First-principles data

N12 run on AuAgCl6 (R-3), (0001) in-plane biaxial strain of -1% (remark: without LO-TO splitting) finished: maximum zone-center phonon frequency (no LO-TO splitting) = 297 cm^-1
HSE06 run on SrMgAg2In2 (P-3m1), [1-100], [0001] shear strain component = +3% (remark: without LO-TO splitting) finished: maximum zone-center phonon frequency (no LO-TO splitting) = 181 cm^-1
PBEsol run on Al2Zr2O7 (Fd-3m) (remark: without LO-TO splitting) finished: maximum zone-center phonon frequency (no LO-TO splitting) = 780 cm^-1
MACE-MPA-0 (machine-learned potential) run on BeCd2Zn5S8 (R3m) (remark: without LO-TO splitting) finished: maximum zone-center phonon frequency (no LO-TO splitting) = 538 cm^-1
r²SCAN run on HfW2N (P4/nmm) (remark: without LO-TO splitting) finished: maximum zone-center phonon frequency (no LO-TO splitting) = 595 cm^-1
PET-OMAD-S (machine-learned potential) run on SnSi2Ge3 (Imm2) (remark: without LO-TO splitting) finished: maximum zone-center phonon frequency (no LO-TO splitting) = 386 cm^-1
r²SCAN+D3(BJ) run on ZnTiO3 (Cmc21) (remark: without LO-TO splitting) finished: maximum zone-center phonon frequency (no LO-TO splitting) = 781 cm^-1
PBEsol run on Ag4Pt2GaSi (P-6m2) (remark: without LO-TO splitting) finished: maximum zone-center phonon frequency (no LO-TO splitting) = 285 cm^-1